First-principles data

compound & symmetry & method & result & measured \\
\hline
TiPd2In & P4/mmm & MACE-MPA-0 (machine-learned potential) & G_VRH 32.22 GPa; Young's modulus E in the Hill approximation 87.72 GPa; C11 131.5 GPa; C12 104.5 GPa; C13 86.53 GPa; C33 132.1 GPa & - \\
SrCaNI & #166 & PET-OMat-S (machine-learned potential) & G_VRH 26.84 GPa; Young's modulus E in the Hill approximation 67.21 GPa; C11 90.22 GPa; C12 32.27 GPa; C13 19.87 GPa; C33 83.60 GPa & - \\
NpSb & Fm-3m & MACE-MPA-0 (machine-learned potential) & G_VRH 33.70 GPa; Young's modulus E in the Hill approximation 84.43 GPa; C11 164.9 GPa; C12 2.95 GPa; C44 16.97 GPa; Poisson's ratio (Voigt–Reuss–Hill average) 0.253 & - \\
NaAgS & #67 & SevenNet-0 (machine-learned potential) & G_VRH 8.79 GPa; Young's modulus E in the Hill approximation 23.89 GPa; Poisson's ratio (Voigt–Reuss–Hill average) 0.358; polycrystalline P-wave velocity 3.310 km s⁻¹; shear sound speed (polycrystalline) 1.556 km s⁻¹; Debye characteristic temperature from elastic data 178.7 K & - \\
AgLiWO4 & #82 & PBEsol & G_VRH 9.82 GPa; Young's modulus E in the Hill approximation 27.17 GPa; C11 45.72 GPa; C12 28.46 GPa; C13 40.34 GPa & - \\
CaFeRhP2 & C2 & PET-OMat-S (machine-learned potential) & G_VRH 69.53 GPa; Young's modulus E in the Hill approximation 164.3 GPa; highest Gamma-point phonon wavenumber of the calculated cell 401.7 1/cm; energy relative to the I-4m2 ordering -32.83 meV per atom; Poisson's ratio (Voigt–Reuss–Hill average) 0.181; polycrystalline P-wave velocity 5.617 km s⁻¹ & - \\
lanthanum pyrosilicate & #12 & MACE-MPA-0 (machine-learned potential) & G_VRH 28.56 GPa; Young's modulus E in the Hill approximation 78.99 GPa; Poisson's ratio (Voigt–Reuss–Hill average) 0.383; polycrystalline P-wave velocity 5.782 km s⁻¹; shear sound speed (polycrystalline) 2.520 km s⁻¹; Debye characteristic temperature from elastic data 343.8 K & - \\
ordered GaSb0.25P0.75 & #186 & PET-OMat-S (machine-learned potential) & G_VRH 41.17 GPa; Young's modulus E in the Hill approximation 101.6 GPa; C11 122.3 GPa; C12 41.48 GPa; C13 24.46 GPa; C33 146.9 GPa & - \\
Fe5GaPb2 & #139 & PET-OMat-S (machine-learned potential) & G_VRH 31.20 GPa; Young's modulus E in the Hill approximation 82.70 GPa; C11 154.3 GPa; C12 41.30 GPa; C13 64.42 GPa; C33 83.53 GPa & - \\
Ni6AgAl2 & Fmmm & PET-OMat-S (machine-learned potential) & G_VRH 59.48 GPa; Young's modulus E in the Hill approximation 159.4 GPa; Poisson's ratio (Voigt–Reuss–Hill average) 0.340; polycrystalline P-wave velocity 5.582 km s⁻¹; shear sound speed (polycrystalline) 2.747 km s⁻¹; Debye characteristic temperature from elastic data 400.8 K & - \\
Fe3Ni2 & #164 & EAM (force field) & G_VRH 16.63 GPa; Young's modulus E in the Hill approximation 47.53 GPa; C11 146.6 GPa; C12 111.2 GPa; C13 67.47 GPa; C33 217.9 GPa & Fe0.60Ni0.40 (alloy, Fm-3m): shear modulus = 72 GPa (paramagnetic-state modulus) \\
MgAl2GeN4 & #121 & r2SCAN & G_VRH 109.9 GPa; Young's modulus E in the Hill approximation 276.4 GPa; C11 280.7 GPa; C12 135.7 GPa; C13 155.7 GPa & - \\
CoPdGeSi3 & #160 & MACE-MPA-0 (machine-learned potential) & G_VRH 40.17 GPa; Young's modulus E in the Hill approximation 110.0 GPa; C11 186.2 GPa; C12 111.6 GPa; C13 118.0 GPa; C33 200.8 GPa & - \\
PdNi6Sn4 & P3m1 & MACE-MPA-0 (machine-learned potential) & G_VRH 26.61 GPa; Young's modulus E in the Hill approximation 74.82 GPa; C11 183.3 GPa; C12 122.0 GPa; C13 92.55 GPa; C33 210.6 GPa & - \\
Ca4SeTe3 & Cmmm & PBEsol & G_VRH 27.19 GPa; Young's modulus E in the Hill approximation 67.33 GPa; Poisson's ratio (Voigt–Reuss–Hill average) 0.238; polycrystalline P-wave velocity 4.269 km s⁻¹; shear sound speed (polycrystalline) 2.503 km s⁻¹ & - \\
Pt2Ga2Sn & #164 & PET-OMat-S (machine-learned potential) & G_VRH 31.83 GPa; Young's modulus E in the Hill approximation 87.56 GPa; C11 145.6 GPa; C12 94.87 GPa; C13 96.11 GPa; C33 198.0 GPa & - \\
HfTiSi & #129 & PET-MAD-S 1.6 (machine-learned potential) & G_VRH 57.05 GPa; Young's modulus E in the Hill approximation 147.8 GPa; C11 154.8 GPa; C12 116.1 GPa; C13 76.63 GPa; C33 239.2 GPa & - \\
Mn4Fe2InGa & Pmmm & PET-OMat-S (machine-learned potential) & G_VRH 57.31 GPa; Young's modulus E in the Hill approximation 127.3 GPa; Poisson's ratio (Voigt–Reuss–Hill average) 0.111; polycrystalline P-wave velocity 4.005 km s⁻¹; shear sound speed (polycrystalline) 2.649 km s⁻¹; Debye characteristic temperature from elastic data 366.0 K & - \\
WPd3 & #221 & PET-OMat-S (machine-learned potential) & G_VRH 85.68 GPa; Young's modulus E in the Hill approximation 230.0 GPa; C11 325.1 GPa; C12 202.0 GPa; C44 106.9 GPa; highest Gamma-point phonon wavenumber of the calculated cell 201.6 1/cm & - \\
MnCo3 & #123 & MACE-MPA-0 (machine-learned potential) & G_VRH 66.06 GPa; Young's modulus E in the Hill approximation 175.5 GPa; C11 196.9 GPa; C12 164.2 GPa; C13 151.5 GPa; C33 204.2 GPa & - \\
AuGeSb & #198 & PET-MAD-S 1.6 (machine-learned potential) & G_VRH 37.19 GPa; Young's modulus E in the Hill approximation 97.90 GPa; C11 145.1 GPa; C12 60.60 GPa; C44 34.16 GPa; Poisson's ratio (Voigt–Reuss–Hill average) 0.316 & - \\
BaHgZn2 & #160 & PET-MAD-S 1.6 (machine-learned potential) & G_VRH 16.09 GPa; Young's modulus E in the Hill approximation 42.55 GPa; C11 67.23 GPa; C12 30.24 GPa; C13 27.42 GPa; C33 57.01 GPa & - \\
MgBeCd4Se6 & #156 & SevenNet-0 (machine-learned potential) & G_VRH 12.04 GPa; Young's modulus E in the Hill approximation 33.14 GPa; C11 58.68 GPa; C12 36.42 GPa; C13 32.68 GPa; C33 85.34 GPa & - \\
Nb4Fe4Ru4Al3Ga & P-43m & PET-OMat-S (machine-learned potential) & G_VRH 108.3 GPa; Young's modulus E in the Hill approximation 278.6 GPa; C11 366.8 GPa; C12 143.1 GPa; C44 105.9 GPa; Poisson's ratio (Voigt–Reuss–Hill average) 0.287 & - \\
Ir2Bi5O12 & C2/m & MACE-MPA-0 (machine-learned potential) & G_VRH 36.20 GPa; Young's modulus E in the Hill approximation 97.22 GPa; Poisson's ratio (Voigt–Reuss–Hill average) 0.343; polycrystalline P-wave velocity 4.000 km s⁻¹; shear sound speed (polycrystalline) 1.956 km s⁻¹; Debye characteristic temperature from elastic data 265.4 K & - \\
Pd2Pt2Cu & Cmcm & SevenNet-0 (machine-learned potential) & G_VRH 47.34 GPa; Young's modulus E in the Hill approximation 130.9 GPa; Poisson's ratio (Voigt–Reuss–Hill average) 0.383; polycrystalline P-wave velocity 4.074 km s⁻¹; shear sound speed (polycrystalline) 1.778 km s⁻¹; Debye characteristic temperature from elastic data 243.6 K & - \\
WPt4Cu3 & #139 & EAM (force field) & G_VRH 54.71 GPa; Young's modulus E in the Hill approximation 150.8 GPa; C11 237.5 GPa; C12 188.6 GPa; C13 188.8 GPa; C33 243.6 GPa & - \\
Mo2Ag2CoAl3 & P4mm & PET-OMat-S (machine-learned potential) & G_VRH 55.07 GPa; Young's modulus E in the Hill approximation 145.6 GPa; C11 183.6 GPa; C12 146.1 GPa; C13 95.42 GPa; C33 189.9 GPa & - \\
Be2CuAlTe4 & I-42m & SevenNet-l3i5 (machine-learned potential) & G_VRH 24.33 GPa; Young's modulus E in the Hill approximation 62.15 GPa; C11 65.19 GPa; C12 36.64 GPa; C13 35.68 GPa; C33 72.25 GPa & - \\
Ru2Co4Ag & #160 & MACE-MPA-0 (machine-learned potential) & G_VRH 88.40 GPa; Young's modulus E in the Hill approximation 230.0 GPa; C11 367.3 GPa; C12 145.9 GPa; C13 99.53 GPa; C33 319.1 GPa & - \\
Ta7Ni & #229 & PET-OMat-S (machine-learned potential) & G_VRH 39.84 GPa; Young's modulus E in the Hill approximation 111.8 GPa; C11 250.2 GPa; C12 164.7 GPa; C44 38.01 GPa; Poisson's ratio (Voigt–Reuss–Hill average) 0.404 & - \\
potassium lutetium sulfide & #194 & CHGNet 0.3.0 (machine-learned potential) & G_VRH 16.12 GPa; Young's modulus E in the Hill approximation 42.59 GPa; C11 61.99 GPa; C12 30.29 GPa; C13 28.86 GPa; C33 56.74 GPa & - \\